First-principles data

crystal; symmetry; method; result
In2Fe4NaSbO12; #146; r²SCAN+U; "shear modulus 78 GPa; Young's modulus 205 GPa"
GaZn2MgN3; #160; r2SCAN meta-GGA; volume 11.7 Å³/atom